| Crystal | Space group | Theory | R(450 nm) [%] | R(550 nm) [%] | R(633 nm) [%] | R(650 nm) [%] |
|---|---|---|---|---|---|---|
| SrPtSb | P-6m2 | r²SCAN+rVV10 | 41 | 40 | 50 | 51 |
| BaCr2P2 | I4/mmm | r2SCAN | 31 | 34 | 31 | 31 |
| CaCoSi2 | P21/m | r2SCAN | 41 | 46 | 47 | 47 |
| La2RhGe3 | P6/mmm | r2SCAN | 42 | 51 | 48 | 49 |
| ZrNbCr4 | F-43m | r2SCAN | 61 | 68 | 66 | 66 |
| Ta2WMo | Fm-3m | r2SCAN | 50 | 49 | 53 | 55 |
| Sr4Bi2N | Cmmm | r²SCAN+rVV10 | 32 | 26 | 20 | 20 |
| Hf2Ir5GaB2 | P4/mbm | r2SCAN | 45 | 46 | 49 | 51 |
| Ti2Nb2GaC3 | P63/mmc | r2SCAN | 46 | 61 | 60 | 59 |
| V4InGeN2 | P-6m2 | r2SCAN | 46 | 48 | 49 | 50 |
| Rh2PtCu | I-4m2 | r2SCAN | 72 | 77 | 78 | 78 |
| La4C2Cl5 | Immm | r²SCAN+rVV10 | 30 | 29 | 24 | 24 |
| ordered W0.5Mo0.5Be2 | P-3m1 | r2SCAN | 55 | 57 | 60 | 60 |
| rocksalt neodymium monophosphide | - | r2SCAN | 33 | 32 | 34 | 35 |
| La2YAg2Al7 | R-3m | r2SCAN | 62 | 62 | 62 | 61 |
| Y2ScRh3 | Cmmm | r2SCAN | 29 | 45 | 53 | 55 |
| HfNiCuIn | F-43m | r2SCAN | 39 | 38 | 49 | 52 |
| FeNi3Al4 | P4/mmm | r2SCAN | 42 | 44 | 51 | 52 |
| MoAlSi | Fdd2 | r2SCAN | 41 | 46 | 51 | 52 |
| La3As2Se | P-3m1 | r²SCAN+rVV10 | 29 | 31 | 28 | 27 |
| Dy2Ni2Sn | P4/mbm | r2SCAN | 54 | 53 | 57 | 57 |
| NiRhTe4 | C2/m | r²SCAN+rVV10 | 57 | 58 | 60 | 61 |
| Ti4CN3 | Pm-3m | r2SCAN | 25 | 29 | 56 | 60 |
| La2Ag6Al9 | P6/mmm | r2SCAN | 57 | 61 | 62 | 62 |
| Co8Au | I4/mmm | r2SCAN | 61 | 66 | 68 | 68 |
| Sr2Zn4SnSi3 | P-4m2 | r2SCAN | 55 | 49 | 47 | 46 |
| Mg2RhIn | I-4m2 | r2SCAN | 53 | 54 | 51 | 50 |
| ordered W0.5Mo0.5B | I41md | r2SCAN | 56 | 65 | 62 | 62 |
| Y2Ni3Si | P63/mmc | r2SCAN | 53 | 53 | 53 | 53 |
| La2ScGa | P21/m | r2SCAN | 59 | 59 | 60 | 60 |
| Ta3Nb4W4 | C2/m | r2SCAN | 53 | 55 | 57 | 57 |
| Tl2CuAuSe4 | I-4 | r²SCAN+rVV10 | 22 | 30 | 34 | 35 |